- NiCl2* + Al* -> AlCl* + NiCl* step on the Al-terminated Ni2Al3(10-11) slab: rev-vdW-DF2 (remark: the saddle is only one stage's, and another may be higher; DFT didn't follow the whole path) d(Ni–Cl) at the transition state for the bond being cleaved 2.16 angstrom, Cl-Al bond length in the transition state (forming bond) 3.46 angstrom, rigid-slab imaginary frequency at the first-order saddle point, given as a positive number 41 cm⁻¹, Q_ads^TS (Bader, net) -2.68 e, E_ZPE(TS) − E_ZPE(IS) -0.01 eV